{"formula": "Ba2CaPb3S6", "sg": "C2/m, No. 12", "xc": "r2SCAN+rVV10+SOC", "energy of mixing from CaPbS2 and BaPbS2 in the R-3m structure [meV/atom]": 10.39}